First-principles data

Within DFT (PBEsol), LuCeB6C6 (R3m) (remark: doubtful) is found to have a density of states within about 0.4 eV of the Fermi level of 0.461 states/eV per atom. Within optB88-vdW, PtSSe (P3m1) (-1% uniaxial strain along [1-100]) is found to have a density of states within about 0.4 eV of the Fermi level of 0.203 states/eV per atom. Fe6V7 (R-3m) was studied in DFT (PBE), where its density of states within about 0.4 eV of the Fermi level equals 1.214 states/eV per atom, its spin polarisation near the Fermi level equals -6.59 % and its largest spin moment on one atom equals 1.071 μB. Within GFN1-xTB (tight binding), NbTi3O8 (C2/m) (+2.4% biaxial strain in the (100) plane) (remark: doubtful: the average over energy may be far from the value at the Fermi level itself, and can even change the other way) is found to have a density of states within about 0.4 eV of the Fermi level of 0.413 states/eV per atom.